{"formula": "orthorhombic CaAg2Al", "sg": "Pnma, no. 62", "xc": "DFT-r2SCAN", "reflectance (450 nm) [%]": 66, "reflectance (550 nm) [%]": 64, "reflectance (633 nm) [%]": 66, "reflectance (650 nm) [%]": 67}
{"formula": "rhombohedral Cs3Ag3As2", "sg": "R-3m, no. 166", "xc": "r2SCAN+rVV10", "hole mass (in the ab plane) [m_e]": 1.4, "hole mass (along c) [m_e]": 1.1}